DFT results

Formula  Space group  Case  Functional  Density of states within about 0.2 eV of the Fermi level [states/eV per atom]
Rh$_{2}$Zn$_{3}$Pt$_{3}$  C222  -  HSE06  0.541
Rh$_{8}$Ir  I4/mmm  P = 4 GPa  r2SCAN  1.169